Calculated properties

Formula	Functional	Remark	Result
RuAl(110) on a HfO2(−111) (baddeleyite type) substrate	r²SCAN+rVV10 with HSE06 band edges	-	n-SBH 2.02 eV
Mg(0001) on NaCl(110) (rock salt structure)	r²SCAN+rVV10	this method failed a lab check: a work of adhesion's change between two substrates	work of separation 0.34 J/m²; work of adhesion (limited to the metal's work of cohesion) 0.34 J/m²; equilibrium wetting angle θ_eq 119 deg
Pt2Si/ZnO(000-1) interface	DFT-r2SCAN	-	interfacial energy 0.29 J/m²
Ta4AlC3(0001) deposited on SrSnO3(001)	r²SCAN+rVV10 with HSE06 band edges	this method failed a lab check: a barrier's change between two metals on one substrate	n-SBH 0.03 eV; p-SBH 3.55 eV
P2/c ScTaO4(110) on P42/mnm GeO2(100)	r²SCAN+rVV10 with HSE06 band edges	-	band offset VBM(film) − VBM(substrate) -0.42 eV; band offset CBM(film) − CBM(substrate) 1.62 eV
ZrSiO4(110)/TiN(100) interface	r²SCAN+rVV10	this method missed its lab check	bulk static dielectric constant of the film material along the film normal 12.5; bulk ε_∞ of the film material along the surface normal 3.83
Ti(0001) on an orthorhombic perovskite-type SrHfO3(001) substrate	r²SCAN+rVV10 with HSE06 band edges	-	n-SBH 0.97 eV
ZrSi on Si(110), with segregated Ga	DFT-r2SCAN	-	interfacial energy 1.28 J/m²
amorphous SiO2/3C-SiC	dielectric-dependent PBE0	a learned potential made the glass; this method failed its lab check	calculated E_g of the dielectric 9.830 eV
CuInTe2(103)/Ba3Nb2O8(01-15) interface	r²SCAN+rVV10	-	work of separation 0.80 J/m²; shortest distance across the interface 2.18 Å; potential step due to the interface dipole 1.38 eV
Mo(110) on a Zr-terminated orthorhombic perovskite-type CaZrO3(010) substrate	r²SCAN+rVV10	this method failed a lab check: a work of adhesion's change between two substrates	work of separation 1.91 J/m²; work of adhesion (limited to the metal's work of cohesion) 1.91 J/m²; equilibrium wetting angle θ_eq 116 deg
Pnma Sb2Se3(100) on I41/a SrZnF4(001)	r²SCAN+rVV10	-	work of separation 0.26 J/m²; shortest distance across the interface 2.81 Å; potential step due to the interface dipole -0.36 eV